Calculated properties

CuNiBaSi [P-6m2, No. 187] by DFT (r2SCAN) -> magnitude of e²qQ/h at the Cu site 40.5 MHz, highest NQR transition frequency for Cu 20.2 MHz, Vzz at the Si nucleus 3.85 ×10²¹ V/m², quadrupole asymmetry parameter for silicon 0.00